Simulation summary

* clean Pnma-NiSi(010) (shortest cell edge along b), etch step CHF3(g) → CHF2 (on 1 Si) + F (on 1 Si) (CHF3 breaking its C-F bond), 1.13 nm² supercell: transition-state theory on r²SCAN+rVV10 (remark: not checked against measurements; a structure isn't fully relaxed; the surface is metastable, as it has a lower form) log10 of the gas-surface reaction rate per open site in s⁻¹ at 1 Torr and 25 °C, gas phase as the initial state -6.4, log10 of the gas-surface reaction rate per open site in s⁻¹ at 1 Torr and 250 °C, gas phase as the initial state -2.6, log10 of the gas-surface reaction rate per open site in s⁻¹ at 1 Torr and 600 °C, gas phase as the initial state -0.3, log10 of the first-order rate constant in s⁻¹ for reaction of the adsorbed reactant at 25 °C 0.0, log10 of the first-order rate constant in s⁻¹ for reaction of the adsorbed reactant at 250 °C 5.2, log10 of the first-order rate constant in s⁻¹ for reaction of the adsorbed reactant at 600 °C 8.0
* MoSi<sub>2</sub>, step along [1-10] on the (110) surface, C11b structure, unreconstructed, one layer high, from the vicinal (1 1 -1) surface with terraces 7.8 Å wide, third lowest-energy edge termination in PBEsol at midway chemical potentials, whose least coordinated atom is Mo with 5 neighbours, with 1 fewer Si atom per period than the crystal and its terraces would have: r²SCAN+rVV10 on rescaled PBEsol geometries (remark: run without spin, though a magnetic state lies lower; such dipoles came out smaller than the few measured ones) step dipole moment per repeat unit (positive when it reduces the work function) 0.514 D
* Ta(NMe2)5 adsorbed on Si(100)-(2×1), with one NH2 and one H on each dimer, and every NH2 on the same side of the row, adsorbed as the whole molecule, 0.85 per square nanometre: r²SCAN+rVV10 (remark: not checked against measurements) ΔE<sub>ads</sub> (negative means binding) -0.70 eV
* reaction Al(acac)(CH3)2* → Al(acac)(CH3)* + CH3* on Al/Rh-terminated RhAl(110), acac: acetylacetonate: r²SCAN+rVV10//rev-vdW-DF2 (remark: this method puts whole depositions too far uphill) energy of reaction with all species adsorbed separately -0.48 eV
* coincidence interface of Cu(111) with Ta-terminated WC-type TaN(0001), 4:3 heterointerface supercell, azimuthal angle 30°, misfit strain of -0.6% and -0.6% accommodated in TaN: PBEsol (remark: the same calculation in r2SCAN missed its lab check; an idealized interface) work of adhesion, W<sub>ad</sub> 4.03 J/m2
* gas-phase reaction HfCl4 + Si(OH)(NH2)3 → Hf(OSi(NH2)3)Cl3 + HCl, second reactant: a molecular model of a silanol on nitride; surface modeled: silicon nitride: transition-state theory with Eckart tunneling on PW6B95-D3(BJ)//ωB97X-D3(BJ) (remark: not checked against measurements; another of the model's groups binds in the highest saddle, which may lie too low; overstated, as the saddle lies below the reactants) log10 of the high-pressure-limit rate constant (cm³ molecule⁻¹ s⁻¹) at 100 °C -9.7, log10 of the high-pressure-limit rate constant (cm³ molecule⁻¹ s⁻¹) at 200 °C -10.7, log10 of the high-pressure-limit rate constant (cm³ molecule⁻¹ s⁻¹) at 300 °C -11.6, log10 of the high-pressure-limit rate constant (cm³ molecule⁻¹ s⁻¹) at 400 °C -12.2
* α-N<sub>4</sub>Si<sub>3</sub>, vanadium at the silicon position, at the 6c position, 4 × N at ⟨d⟩ = 1.74 Å: HSE06 (remark: less sure for a partly filled d or f shell; the carriers may be the host's own; a charge may not be stable; the host's gap may be too narrow; this method missed its lab check) (-2/-1) CTL above the VBM 5.60 eV, (-2/-1) CTL below the CBM 0.53 eV
* RhSi (P2<sub>1</sub>3), free-standing 1.07 nm diameter [110] nanowire, periodic Rh<sub>23</sub>Si<sub>23</sub> cell of 46 atoms, current parallel to the wire, at 300 K: RPBE on rescaled r²SCAN geometries (remark: not checked against measurements) ballistic Landauer conductance 1.64 G₀, Sharvin conductance per unit area 0.139 ×10¹⁵ S/m², ballistic conductance per unit area relative to bulk 1.34, (σ/τ)/(σ/τ)_bulk at equal constant τ 0.655
* [1-100](11-22) STGB of hcp Ti: r²SCAN (remark: r2SCAN puts another bulk phase lower; may depend on the cell's size; the boundary is a wide layer) radius of the largest interstitial hole, to the nearest nucleus 2.05 angstrom
* amorphous indium gallium zinc oxide with an atomic ratio of In:Ga:Zn = 3:2:1, In atom (bonded to 4 O and 1 H; to 5 O without the defect; 1.89 Å from the defect) at interstitial H (charge -1; as H on metal; nearest metals Zn at 1.8 Å, In at 1.9 Å, Ga at 2.9 Å, Zn at 3.1 Å and In at 3.1 Å): r²SCAN (remark: such values missed their lab check, which had only other elements; a learned potential made the glass; usually not the lowest form at this charge) ¹¹⁵In quadrupolar coupling constant C_Q 252 MHz, quadrupole asymmetry parameter η 0.61
* Al(C<sub>2</sub>H<sub>5</sub>)Cl/Al<sub>3</sub>Ta(110) (Al-terminated): r²SCAN+rVV10//rev-vdW-DF2 (remark: the same calculation in rev-vdW-DF2 missed its lab check) formation energy relative to Al(s), CH<sub>4</sub>(g), HCl(g) and H<sub>2</sub>(g) -0.69 eV
* ZrO<sub>2</sub> (Pca2₁) doped with Ti at 6.25% of the cation sublattice, fully relaxed at zero stress, one Zr<sub>30</sub>Ti<sub>2</sub>O<sub>64</sub> special quasirandom structure, uniform switching path that exchanges the polar and spacer layers: PBEsol (remark: not checked against measurements; another path to the same state is lower) transition-state energy for polarization switching, relative to the initial polar state 85.2 meV per formula unit